First-principles data

| Compound | Case | Method | Remark | Segregation energy from a substitutional site in bulk Mo (negative if bound) (most stable site) [eV] |
|---|---|---|---|---|
| Au at the Σ5 (001) twist grain boundary in bcc Mo | one solute atom per 0.99 nm² | RPBE | the same calculation in r2SCAN missed its lab check | -1.12 |